## [Zn(C6H8N3O2)(H2O)3]+ (solvent: water), octahedral, singlet, ligand bound by 1 amine N, 1 carboxyl O and 1 ring N, protonated at ring N; ligand, in any protonation state: L-histidinate
B3LYP-D4/C-PCM with 12 explicit outer waters results
mean bond length from Zn to the ligand's ring N: 2.111 Å
mean bond length from Zn to the ligand's amine N: 2.130 Å
mean bond length from Zn to the ligand's carboxyl O: 2.179 Å
mean bond length from Zn to water: 2.167 Å
number of hydrogen bonds donated to the outer waters: 7
number of hydrogen bonds accepted from the outer waters: 5